When C6H2KN3O7 [P2_1/m] is calculated with r²SCAN with spin–orbit coupling, the intrinsic carrier concentration at 900 K is 5.4e+15 per cm³.

When half-Heusler TiPtGe is calculated with HSE06 with spin–orbit coupling, the intrinsic carrier concentration at 900 K is 4e+16 per cm³.

We ran HSE06 with spin–orbit coupling on Ba2BiInO6 [Fm-3m] and found that its intrinsic carrier concentration at 600 K is 1e+16 per cm³ and its intrinsic carrier concentration at 900 K is 3.6e+17 per cm³.

We ran HSE06 with spin–orbit coupling on AgCu2SbSe4 [I-42m] and found that its intrinsic carrier concentration at 300 K is 1.2e+16 per cm³, its intrinsic carrier concentration at 600 K is 6.8e+17 per cm³ and its intrinsic carrier concentration at 900 K is 5.1e+18 per cm³.

When YbPo [Fm-3m] is calculated with HSE06 with spin–orbit coupling, the intrinsic carrier concentration at 300 K is 1.7e+15 per cm³ and the intrinsic carrier concentration at 600 K is 3.7e+17 per cm³.

When Cu3GaAl2Se6 [C2] is calculated with HSE06 with spin–orbit coupling, the intrinsic carrier concentration at 900 K is 2.4e+14 per cm³.

We ran r²SCAN with spin–orbit coupling on BaIn2O4 [P2_1/c] and found that its intrinsic carrier concentration at 900 K is 9.4e+14 per cm³.

When BaSr3Bi2O [I4mm] is calculated with HSE06 with spin–orbit coupling, the intrinsic carrier concentration at 300 K is 9.5e+12 per cm³.

We ran HSE06 with spin–orbit coupling on Ca5Te4S [Immm] and found that its intrinsic carrier concentration at 900 K is 2e+14 per cm³.

We ran r²SCAN with spin–orbit coupling on BaYAgS3 [Cmcm] and found that its intrinsic carrier concentration at 900 K is 4.3e+14 per cm³.

When MoSeS [P-6m2] is calculated with r²SCAN with spin–orbit coupling (remark: The undoped crystal's own electrons and holes change the coefficient by 10 μV/K or more up to 10¹⁸ per cm³ at 600 K and up to 10¹⁹ at 900 K, and the second set's often at heavier doping and lower temperature too. Those values hang on the gap, and on giving electrons and holes the same relaxation time. r2SCAN usually makes a gap too narrow. HSE06 gives these bands a gap of 0.97 eV), the intrinsic carrier concentration at 300 K is 1.5e+14 per cm³.

When InS [R3m] is calculated with r²SCAN with spin–orbit coupling, the intrinsic carrier concentration at 600 K is 1.2e+14 per cm³.

When Bi3SbSe6 [P2_1/m] is calculated with r²SCAN with spin–orbit coupling (remark: The undoped crystal's own electrons and holes change the coefficient by 10 μV/K or more up to 10¹⁸ per cm³ at 600 K and up to 10¹⁹ at 900 K, and the second set's often at heavier doping and lower temperature too. Those values, of which some even have their sign reversed, hang on the gap, and on giving electrons and holes the same relaxation time. r2SCAN usually makes a gap too narrow. HSE06 gives these bands a gap of 0.86 eV), the intrinsic carrier concentration at 300 K is 9.9e+13 per cm³.

We ran HSE06 with spin–orbit coupling on AgPdRhO4 [Imma] and found that its intrinsic carrier concentration at 900 K is 2.8e+17 per cm³.

When Ba3Te2S [P-3m1] is calculated with HSE06 with spin–orbit coupling, the intrinsic carrier concentration at 900 K is 2.4e+14 per cm³.

When Cd2SnO4 [Pbam] is calculated with r²SCAN with spin–orbit coupling (remark: The undoped crystal's own electrons and holes change the coefficient by 10 μV/K or more up to 10¹⁸ per cm³ at 900 K, and the second set's often at heavier doping and lower temperature too. Those values hang on the gap, and on giving electrons and holes the same relaxation time. r2SCAN usually makes a gap too narrow. HSE06 gives these bands a gap of 2.05 eV), the intrinsic carrier concentration at 600 K is 1.7e+15 per cm³.

When CuHg2GaTe4 [I-42m] is calculated with HSE06 with spin–orbit coupling, the intrinsic carrier concentration at 300 K is 8.1e+14 per cm³, the intrinsic carrier concentration at 600 K is 1.1e+17 per cm³ and the intrinsic carrier concentration at 900 K is 8.2e+17 per cm³.

We ran HSE06 with spin–orbit coupling on loellingite FeAs2 and found that its intrinsic carrier concentration at 600 K is 4.8e+14 per cm³.

We ran r²SCAN with spin–orbit coupling on LaScS3 [Pnma] and found that its intrinsic carrier concentration at 900 K is 4.5e+14 per cm³.

We ran r²SCAN with spin–orbit coupling on Ba3Si4P6 [P2_1/m] (remark: The undoped crystal's own electrons and holes change the coefficient by 10 μV/K or more up to 10¹⁹ per cm³ at 900 K, and the second set's often at heavier doping and lower temperature too. Those values hang on the gap, and on giving electrons and holes the same relaxation time. r2SCAN usually makes a gap too narrow. HSE06 gives these bands a gap of 1.08 eV) and found that its intrinsic carrier concentration at 300 K is 2e+13 per cm³.

We ran r²SCAN with spin–orbit coupling on Mg2Al2Te2Se3 [P-3m1] and found that its intrinsic carrier concentration at 900 K is 2.9e+14 per cm³.

We ran HSE06 with spin–orbit coupling on HfZrS6 [Pm] and found that its intrinsic carrier concentration at 900 K is 1.2e+15 per cm³.

When As2Te2Se [R-3m] is calculated with HSE06 with spin–orbit coupling, the intrinsic carrier concentration at 300 K is 4.6e+13 per cm³.

We ran HSE06 with spin–orbit coupling on Sc4O4Se3 [Amm2] and found that its intrinsic carrier concentration at 600 K is 1.6e+14 per cm³.